First-principles data

InGaZnO4 with an amorphous structure, Ga atom (bonded to 4 O; 3.30 Å from the defect) at an O vacancy (charge +2; the missing O was bonded to 2 In and 2 Zn; nearest metals Zn at 2.0 Å, In at 2.2 Å, In at 2.5 Å, Zn at 2.6 Å and Ga at 3.1 Å) by r²SCAN (remark: not checked against measurements; a learned potential made the glass; includes a lasting rearrangement of the glass; without the cell's charged background, about 0.2 eV higher per unit of positive charge; with the core hole its sign may differ) => ΔE_B(Ga 1s, initial state) with respect to the pristine-film Ga average 0.04 eV, Ga 1s binding energy shift without final-state effects, relative to the same atom in the absence of the defect 0.14 eV